DFT results

DFT (r2SCAN) predicts that the (011) surface of AgBi4ReO10 [P-1] has an E_surf of 0.32 J/m2. DFT (r2SCAN) predicts that GaNbIr2 [No. 129] has a formation energy per atom of -0.37 eV per atom. DFT (r2SCAN) predicts that Ti2NS2 [No. 166] has a formation energy per atom of -1.60 eV per atom. DFT (r2SCAN) predicts that Nb2Ca4O9 [No. 14] has a crystal density of 4.25 g/cm³, an E_hull (compound itself excluded from the hull) of -38 meV per atom and a cohesion energy of 6.36 eV per atom. DFT (r2SCAN) gives a Zr9N10(0001) slab [No. 166] a r2SCAN molecular adsorption energy of H2O of -0.82 eV. DFT (r2SCAN) gives Cu3Ni5W [No. 38] (remark: the magnetic order is undecided) a maximum local magnetic moment of 0.48 Bohr magnetons, a Js of 0.06 T, a magnitude of the spin polarization at the Fermi level of 6 % and an energy change from FM to the most stable non-FM ordering of 0.0 meV per magnetic atom. r²SCAN+rVV10 predicts that RbNaBa5Sc4Sn4 [I4mm] has a formation energy per atom of -0.54 eV per atom. r²SCAN+U gives MoNi2O6 [No. 60] a computed Eg (direct) of 0.69 eV. r²SCAN+rVV10 predicts that CsHf12B16Bi7 [No. 156] has a K0 of 58 GPa. DFT (r2SCAN) predicts that Zr8Sc4N15 [No. 12] has a K0 of 191 GPa. DFT (r2SCAN) gives a He interstitial defect (He_i) in CrFeCa6N6 [No. 174] a single-atom helium binding energy in the host of -0.48 eV, a volume change on inserting one He atom of 2.6 Å3 and a change in total magnetic moment of the cell on adding one He atom of 0.00 Bohr magnetons. DFT (r2SCAN) predicts that ThLi2Ge2 [No. 139] has a magnetic moment per atom of 0.00 μB per atom. DFT (r2SCAN) predicts that a GdFeO3-type PaNaO3(100) slab has an E_surf of 1.11 J/m2. DFT (r2SCAN) predicts that K2Si4O9 [P-1] has an area-averaged γ of the equilibrium crystal shape (ECS) of 0.40 J/m2, an area fraction of the dominant facet family in the Wulff shape of 42 %, a Wulff shape flatness of 1, a particle elongation (Gibbs–Wulff construction) of 2.77, a sphericity Ψ of the equilibrium particle shape of 0.73 and a ΔEf (5 nm particle) of -2.765 eV per atom. DFT (r2SCAN) predicts that a Nb2SrO3(001) slab [No. 139] has an electron work function of 1.85 eV. DFT (r2SCAN) gives Cu23O12 [No. 164] an average volume per atom of 12.9 Å^3/atom. r²SCAN+rVV10 predicts that WVBiO7 [No. 2] has a K0 of 73 GPa. hybrid DFT (HSE06) predicts that O3-CrNaO2 has a magnetic moment per atom of 0.00 μB per atom. DFT (r2SCAN) predicts that TaLaSr2O6 [No. 7] (remark: without LO-TO splitting) has a top zone-centre optical mode of 741 cm⁻¹. DFT (LDA) predicts that an OsLa4(112) slab [No. 141] has an E_surf of 0.83 J/m2. DFT (PBEsol) predicts that a neutral Zr monovacancy (VZr) in Ga2AgZr7 [No. 123] has a total magnetic moment change ΔM upon vacancy formation of 0.00 Bohr magnetons. r²SCAN+rVV10 gives an Al7Ir9Cs2Sb2(001) slab [No. 129] an E_surf of 0.11 J/m2. hybrid DFT (HSE06) predicts that TaCsF6 [No. 148] has a computed Eg (direct) of 8.67 eV. DFT (r2SCAN) predicts that a WFeN2(10-14) slab [No. 194] has an E_surf of 2.35 J/m2. DFT (r2SCAN) gives a HfSc3N(0001) slab [No. 166] an E_surf of 1.28 J/m2. DFT (r2SCAN) predicts that Ta2B [No. 140] has a shear modulus G of 194 GPa and a modulus of elasticity of 466 GPa. r²SCAN+rVV10 predicts that PdNi2Nb [No. 139] has an average volume per atom of 13.1 Å^3/atom. r²SCAN+rVV10 predicts that Tl4BrCl3 [Im-3m] has a K0 of 31 GPa. DFT (LDA) gives Sn13Au4Pd11IrSb3 [No. 156] an average volume per atom of 19.8 Å^3/atom. r²SCAN+rVV10, without spin-orbit coupling, at 300 K gives AlBeZnLiSe4 [No. 7] a conduction-band density of states effective mass of 0.25 m0 and a hole density-of-states effective mass of 1.48 m0. band alignment in G0W0 (on r²SCAN's bands) gives an Al2RbCs2AsSe3(101) slab [No. 19] a G0W0 ionization potential of 3.94 eV and a G0W0 electron affinity of the most stable surface of 0.77 eV. DFT (PBEsol) predicts that Ti5BSb3 [No. 193] has a crystal density of 6.95 g/cm³, an E_hull (compound itself excluded from the hull) of -3 meV per atom and a DOS at the Fermi level of 0.43 per eV per atom.